DFT results

Calculations on inward transport of phosphorus atoms at the (111)-oriented platinum surface (θ_P = 2.1 atoms/nm², lowest surface minimum → lowest subsurface minimum ≤ 2.15 Å deep) with rev-vdW-DF2 (remark: not checked against measurements; the highest saddle may be that of a move along the surface) yield an overall barrier height excluding zero-point energy of 1.54 eV, a zero-point energy correction to the barrier of 0 eV and an attempt frequency at 300 °C of 3.9e+12 s⁻¹.
With BEEF-vdW on rescaled rev-vdW-DF2 geometries, we obtain for N penetration into C49-TiSi2 through its Si-terminated (021) surface (axes a < c < b, the most weakly bound atom of an adsorbed layer of 4.9 N atoms/nm² (4 per cell), with the others left on the surface, from its most stable site up to 2.37 Å deep to that 2.37 to 4.73 Å deep) (remark: not checked against measurements; the real surface would probably be partly covered by its own adatoms) an overall barrier height excluding zero-point energy of 2.70 eV.
With r2SCAN+rVV10, we obtain for the etch step *Al + *OH + HF(g) + NH3(g) → *Al-F + H2O(g) + NH3(g) (HF turning OH into H2O, with NH3 as the proton's relay) on hydroxylated (1-102) surface of α-Al2O3, with terminal and bridging OH at 4.1 and 4.1 nm⁻² respectively (A_cell = 1.22 nm²) (remark: not checked against measurements; a barrierless path may exist; a better way to the gas may need less; a higher saddle may lie on the way; the saddle covers only a later part of the step) an overall energy barrier (largest increase from any state to a subsequent one, including desorption) of 2.82 eV.
Calculations on outward diffusion of O at the Si/Ti-terminated TiSi(210) surface (axes b < c < a, the most weakly bound atom of an adsorbed layer of 10.3 O atoms/nm² (10 per cell), with the others left on the surface, from its most stable site up to 2.15 Å deep to that on the surface) with r2SCAN+rVV10 on rescaled rev-vdW-DF2 geometries (remark: not checked against measurements) yield an overall barrier height excluding zero-point energy of 1.13 eV.
With r2SCAN+rVV10, we obtain for the etch step *RuI + *I → RuI2(g) (the Ru is an adatom, and takes I from the terrace) on Ru(0001) with 1.0 I per nm² on its terrace (1.01 nm² cell) (remark: not checked against measurements; the initial surface has a lower form; the open-shell product is less sure) an overall barrier including desorption (largest rise from any state to a later one) of 6.21 eV.
With rev-vdW-DF2//r2SCAN+rVV10, we obtain for the reaction Si-H* + Al(OiPr)3 → Si-Al(OiPr)2* + iPrOH (ligand exchange on a hydrogen-ended surface) on H:Si(100)-2×1 with both atoms of every dimer singly terminated (A_cell = 1.18 nm²) (remark: not checked against measurements) an overall energy barrier including desorption (largest rise from any state to a subsequent one) of 1.21 eV.
With BEEF-vdW on rescaled rev-vdW-DF2 geometries, we obtain for B out-diffusion at the Mo/Si-terminated tetragonal MoSi2(110) surface (boron at 1.9 atoms per nm², moving from its lowest energy minimum at depths of 2.15 to 4.3 Å to its lowest at depths up to 2.15 Å) (remark: not checked against measurements; a lower minimum on the inner side makes the barrier from there higher; the saddle leads to a state with a displaced host atom) an overall barrier height excluding zero-point energy of 1.18 eV.
With rev-vdW-DF2//r2SCAN+rVV10, we obtain for the ligand transfer Cl* + Sn(acac)2 → acac* + SnCl(acac), which hands acac to a top Cu atom (originally bonded to 3 Cl) on CuCl(110) facet (1.60 nm² slab cell) (remark: r2SCAN+rVV10 missed its lab check on barriers; a higher saddle may lie on the way; a lower path may exist; the product has a lower form; the saddle may be that of another motion; the whole slab distorted, so it may not be the real surface) an overall barrier including desorption (largest rise from any state to a later one) of 1.88 eV.